DFT results

We ran r²SCAN+D4 on a neutral Ca-on-Al antisite in rhombohedral AlCaCuZn [No. 160] (calculated in a cell of 32 atoms) and found that its DOS near EF (about ±0.4 eV) is 0.403 states/eV per atom.